reaction Pt(CH2CHCH2)2* → Pt(CH2CHCH2)* + CH2CHCH2* on Si-terminated PtSi(011) (axes b < a < c) precovered with 15.8 Si per nm², 1.58 nm² surface supercell; harmonic transition-state theory on rev-vdW-DF2 (remark: this method missed its lab check on clean surfaces' barriers; the barrier may be far too high, as the path may not begin at the reactant's lowest pose; the surface itself rearranges; the search may have missed a lower arrangement of the layer; may be too fast, as any rise to the separated fragments isn't counted); log10 of the reaction probability per collision from the gas (300 °C): 0.0
Si₂Cl₆* → SiCl₂SiCl₃* + Cl* over Si-terminated NbSi₂(10-12) in the presence of 3.3 N(CH₃)₂ per nm², 1.53 nm² surface supercell; harmonic transition-state theory on optB88-vdW//rev-vdW-DF2 (remark: the same calculation in rev-vdW-DF2 missed its lab check on clean surfaces' barriers; the layer rearranges into a higher form than its reference, and a lower one may exist; the search may have missed a lower arrangement of the layer; getting through the layer probably has a higher barrier; may be too fast, as any rise to the separated fragments isn't counted); log10 of the reaction probability per collision from the gas (300 °C, if the layer doesn't block it): 0.0
loss of one H atom from adsorbed (CH₃)₃CNH₂ to the Rh(111) surface, leaving CH₃C(CH₂)(CH₃)NH₂* and H*, at a PF₃ precoverage of 3.0 per nm², 1.01 nm² surface supercell; harmonic transition-state theory on optB88-vdW//rev-vdW-DF2 (remark: the same calculation in rev-vdW-DF2 missed its lab check on clean surfaces' barriers; any barrier to entering the layer is left out; may be too fast, as any rise to the separated fragments isn't counted); log10 of the reaction probability per collision from the gas (300 °C, if the layer doesn't block it): 0.0
reaction SiH3N(CH3)2* → N(CH3)2* + SiH3* on Ni-terminated δ-Ni2Si(100) (axes b < a < c) precovered with 22.9 Ni per nm², 1.05 nm² surface supercell; harmonic transition-state theory on optB88-vdW//rev-vdW-DF2 (remark: the same calculation in rev-vdW-DF2 missed its lab check on clean surfaces' barriers; may be too fast, as any rise to the separated fragments isn't counted); log10 of the reaction probability per collision from the gas (300 °C): 0.0